Computed values

* surface-hydroxylated anatase TiO$_{2}$(001) (4.7 OH_t/nm²), adsorbed product of the step O-H* + SiH3(NiPr2) → O-SiH3* + HNiPr2, coverage = 0.78/nm2: r²SCAN on r²SCAN+rVV10 geometries (remark: the real surface's full reconstruction is left out; the product may have lower forms) shift of the vacuum level by the adsorbate (relative to the adsorbate-free surface) 0.02 eV
* F on O's site in amorphous In-Ga-Zn oxide (In:Ga:Zn = 2:3:1), at an O site originally bonded to Ga at 1.84 Å, Ga at 1.85 Å, In at 2.16 Å: hybrid DFT (HSE06) (remark: a learned potential made the glass; not checked against measurements; one site in one model) Fermi level, counted upwards from the conduction band minimum, at which the ion takes two electrons and parts into a neutral O vacancy and a distant ion (charge +1) 0.43 eV
* the reactant complex of the gas-phase protolysis Cu(hfac)(cod) + CH3OH → Cu(CH3O)(cod) + Hhfac, singlet; Hhfac: hexafluoroacetylacetone (enol), cod: 1,5-cyclooctadiene, hfac: hexafluoroacetylacetonate: ωB97X-D3(BJ) entropy at 298 K and 1 bar relative to the separated reactants -146.4 J/(mol K), total Hirshfeld charge on the first reactant's atoms 0.05 e
* H$_{3}$PO$_{4}$-assisted hydrolysis of the Ge–Ge bond in the germanium cluster model Ge(OH)$_{3}$-GeH$_{3}$ in aqueous solution, explicit solvation by 3 further H2O, 1 mol dm⁻³ etchant, by an associative mechanism: LC-ωPBE-D3(BJ)/SMD//B3LYP-D4 (remark: this method missed its lab check; the change with temperature is unreliable; ωB97M-V's barriers for Ge and SiGe are far above those from measured etch rates) log10 of the Eyring rate per bond in s⁻¹ (80 °C, 1 mol/L of etchant) -14.3, log10 of the Eyring rate per bond in s⁻¹ (160 °C, 1 mol/L of etchant) -11.2
* IrO2 [P42/mnm], dissolved Bi, rich limits set by the pure elements or spontaneous vacancies, ignoring other compounds: PBEsol on r²SCAN geometries (remark: the same calculation in r2SCAN missed its lab check) equilibrium activation energy of diffusion by Ir vacancies, from its most stable site (Ir-rich) 7.18 eV, equilibrium activation energy of diffusion by Ir vacancies, from its most stable site (O-rich) 4.52 eV
* zinc-blende GaP [F$\bar{4}$3m], zirconium substituting for gallium (ZrGa), charge +1, atom: P with 4 Ga at 2.36 to 2.37 Å, 4.5 Å from the defect: DFT (r2SCAN) Bader charge of P (ground state) -0.80 e, change in the Bader charge of P (from the perfect crystal) 0.00 e
* 4H-SiC(000-1), with one H on each top C atom, after replacing 12.2 H per nm² by F, reaction H(surface) + 1/2 F2(g) → F(surface) + 1/2 H2(g), 0.98 nm² cell: rev-vdW-DF2//r²SCAN+rVV10 (remark: r2SCAN+rVV10 missed its lab check on metals; a rebuilt layer, which a real surface needn't reach; on the hexagonally stacked one of this polytype's two terraces) mean reaction energy (from zero up to this coverage) -2.83 eV
* a-In–Ga–Zn–O with cation ratio In:Ga:Zn = 1:2:1, O atom (neighbours Ga at 1.83 Å (which has 4 O), Ga at 1.90 Å (3 O), In at 2.22 Å (6 O); 3.27 Å from the defect) at an O vacancy holding one H (charge 0; as H on metal; the missing O was bonded to 1 In, 1 Ga and 1 Zn; nearest metals Ga at 1.8 Å, Zn at 2.2 Å, In at 2.5 Å, Zn at 3.2 Å and Ga at 3.2 Å): LAK on r²SCAN geometries (remark: not checked against measurements; a learned potential made the glass; this form is never the stable one in HSE06) isotropic ¹⁷O hyperfine coupling -91.0 MHz, principal ¹⁷O hyperfine value (smallest in size) -81.0 MHz, principal ¹⁷O hyperfine value (middle in size) -81.0 MHz, principal ¹⁷O hyperfine value (largest in size) -113 MHz
* InAl₃As₄ [No. 215], bromine-for-arsenic substitution, an ordered alloy: r²SCAN with HSE06 band edges transition level above valence band (+2/0) 1.49 eV, transition level below conduction band (+2/0) 0.66 eV
* amorphous In-Ga-Zn oxide (In:Ga:Zn = 1:4:1), O atom (bonded to 3 Ga at 1.87 to 2.14 Å), defect-free, quenched sample 6: HSE06 on r²SCAN geometries (remark: such values missed their lab check; a learned potential made the glass) quadrupole coupling C_Q of ¹⁷O 6.58 MHz
* shorted metal-ferroelectric-metal structure of Pca2_1 Hf$_{0.5}$Zr$_{0.5}$O$_{2}$(001) with W(110) as top and bottom electrodes, 8 cation planes thick, ordered alloy, bcc W strained to fit the film, abrupt single-domain model, polarization counted from cubic fluorite, with Hf in place of all the outermost cations at its top interface: TASK on r²SCAN+rVV10 geometries (remark: not checked against measurements; such voltages were far off in lab checks, mostly with the wrong sign) built-in voltage (top electron barrier minus bottom, at zero displacement field) -0.05 V
* Ru(PhEt)(chd) adsorbed on Ru(10-15) precovered with 5.9 O per nm², 1.69 nm² cell, PhEt: ethylbenzene, chd: 1,3-cyclohexadiene: RPBE//rev-vdW-DF2 (remark: the same calculation in rev-vdW-DF2 missed its lab check on clean surfaces; a bond is so stretched that an adsorbate may be little more than its pieces; the layer rearranges into a higher form than its reference, and a lower one may exist; an adsorbate's ring lies on the surface, and has nearly left its metal; an adsorbed state may be short-lived; the search may have missed a lower arrangement of the layer) change in adsorption energy from the clean surface (positive if weaker) 2.66 eV
* cleavage of the Ge–Ge bond in GeH$_{2}$(GeH$_{3}$)-GeH$_{3}$ (Ge cluster model) by HF in aqueous solution, no added explicit waters, c(etchant) = 1 mol dm⁻³, adduct-free direct pathway: ωB97M-V/SMD//B3LYP-D4 (remark: this method missed its lab check; ωB97M-V's barriers for Ge and SiGe are far above those from measured etch rates) Gibbs energy barrier at 25 °C (largest rise from the reactants or any minimum reached first) 193.7 kJ/mol, log10 of the Eyring rate per bond in s⁻¹ (25 °C, 1 mol/L of etchant) -21.1, log10 of the second-order Eyring rate constant per bond in L mol⁻¹ s⁻¹ (25 °C, dilute limit) -21.1
* loss of one I from SiIOC(CH$_{3}$)(CHC(CH$_{3}$)(O))* to form SiOC(CH$_{3}$)(CHC(CH$_{3}$)(O))* and I* on mixed Co/Si-terminated CoSi$_{2}$(110): harmonic transition-state theory on optB88-vdW//rev-vdW-DF2 (remark: the same calculation in rev-vdW-DF2 missed its lab check on barriers; DFT didn't follow the whole path) log10 of the forward rate constant in s⁻¹ (200 °C) 9.0, log10 of the forward rate constant in s⁻¹ (300 °C) 9.6, log10 of the forward rate constant in s⁻¹ (400 °C) 10.1, log10 of the backward rate constant in s⁻¹ (300 °C, per site at unit coverages) 10.4
* amorphous oxide of In and Zn in the atomic ratio 5:1, Zn atom (bonded to 4 O; 2.65 Å from the defect) at an O vacancy (charge 0; the missing O was bonded to 2 In and 2 Zn; nearest metals In at 1.6 Å, Zn at 1.9 Å, In at 2.2 Å, Zn at 2.7 Å and In at 3.8 Å): DFT (r2SCAN) (remark: such values missed their lab check; a learned potential made the glass; it may ionize in a larger cell) quadrupole coupling C_Q of ⁶⁷Zn 36.6 MHz, field-gradient asymmetry η 0.84
* wurtzite AlN, calcium–carbon complex (CaAl–CN), lowest-energy configuration for each charge state: DFT (r2SCAN) (remark: the pair may not be bound; not checked against measurements) transition level above valence band (-1/-2) 2.80 eV, pressure coefficient of the transition level's height above the valence band (-1/-2) 7 meV/GPa, pressure coefficient of the transition level's depth below the conduction band (-1/-2) 35 meV/GPa
* hexagonal AlN (P63mc) in which Te substitutes for 1.39% of the N (dopant concentration 6.7×10²⁰ cm⁻³), neutral-dopant supercell, cell held at the pristine r2SCAN lattice, mirror-only site symmetry, spin-orbit coupling omitted: LAK on r²SCAN geometries (remark: not checked against measurements) calculated mean energy of the minority-spin Te p level in the gap (above the valence band edge) 0.70 eV, calculated bottom of the minority-spin Te p level in the gap (above the valence band edge) 0.48 eV, calculated top of the minority-spin Te p level in the gap (above the valence band edge) 0.93 eV, filling of the minority-spin Te p level in the gap 100 %, share on Te of the minority-spin Te p level in the gap 39 %
* cubic Y$_{2}$O$_{3}$, copper substituting for yttrium (CuY), charge -1, spin 1/2, on the Y site with 6 O at a mean 2.28 Å, about C1 symmetry, nucleus: O with 1 Cu at 2.07 Å and 3 Y at 2.28 to 2.37 Å, 2.07 Å from the atom with the most spin, mean of 2 alike: r²SCAN on HSE06 geometries quadrupole coupling eQVzz/h of ¹⁷O -3.55 MHz, net spin on the atom (in its Voronoi cell) 0.085 electrons
* layered hexagonal (held flat) AlN with Mg on 8.33% of the cation sites and Hf on 8.33% of the cation sites, clamped to the wurtzite phase's (0001) plane at -3% biaxial strain, one quasi-random Al40Mg4Hf4N48 cell: DFT (r2SCAN) (remark: not checked against measurements) lattice constant a 3.080 Å, lattice constant c 4.719 Å
* C vacancy near the SiO$_{2}$-covered polar faces of 4H-SiC, 3.1 Å into 4H-SiC from interface 2 (C face, (000$\bar{1}$), 4H-SiC/SiO$_{2}$), site bonded to 4 Si: hybrid DFT (HSE06) (remark: one site in one model; involves a charge that breaks a bond of the interface's own; this method missed its lab check) transition level above valence band of 4H-SiC (-1/-2) 2.77 eV, transition level below conduction band of 4H-SiC (-1/-2) 0.37 eV
* Ir [Fm$\bar{3}$m], randomly distributed Re_Ir substitutional defects, concentration of 2.9 per 100 host sites, no thermal vibrations, isotropic average: r²SCAN + Kubo-Greenwood on PBEsol geometries (remark: spin-orbit coupling, which is left out, would probably raise it) residual resistivity 4.0 μΩ cm, residual resistivity per defect concentration 1.4 μΩ cm per % of sites
* adsorbate-free In$_{0.5}$Ga$_{0.5}$As(110), etch step HF(g) → F (on 1 Ga) + H (on 1 As) (HF splitting its H-F bond, starting over Ga and As), simulation box with 1.46 nm² in-plane area: transition-state theory on RPBE//r²SCAN+rVV10 (remark: not checked against measurements; the alloy is an ordered stand-in) log10 of the rate of crossing the barrier in s⁻¹ (from the gas at 1 Torr, per free site, 250 °C) 2.5, log10 of the rate of crossing the barrier in s⁻¹ (from the gas at 1 Torr, per free site, 600 °C) 2.7, log10 of the rate constant of crossing the barrier in s⁻¹ (from the adsorbed state, 25 °C) 8.9, log10 of the rate constant of crossing the barrier in s⁻¹ (from the adsorbed state, 250 °C) 10.4
* BP:Mg (F-43m, [Mg] = 1.3×10²¹ cm⁻³, 3.12% of the B sublattice), regularly spaced neutral dopants, constrained to the pristine r2SCAN cell, no SO coupling: DFT (r2SCAN) (remark: not checked against measurements; its carriers are neither clearly free nor bound; the valence band edge is ill-defined) shift on doping of the lowest level into which the valence band edge splits -0.801 eV, spectral weight of the lowest level into which the valence band edge splits 26 %, shift on doping of the second-lowest level into which the valence band edge splits 0.339 eV, spectral weight of the second-lowest level into which the valence band edge splits 71 %
* amorphous oxide of Ga and Zn in the atomic ratio 1:5, Zn atom (bonded to 4 O at 1.91 to 2.06 Å), sample 5, generated by quenching, no defect introduced: DFT (r2SCAN) (remark: such values missed their lab check; a learned potential made the glass) quadrupole coupling C_Q of ⁶⁷Zn -21.6 MHz, field-gradient asymmetry η 0.57